rev-vdW-DF2 gives HfZr2Tl6Ga3 (Fmmm) (remark: doubtful: it includes the strain energy of another functional's geometry) an alloy formation enthalpy from the I4/mmm parent compounds ZrTl2Ga and HfTl2Ga of -0.357 meV/atom.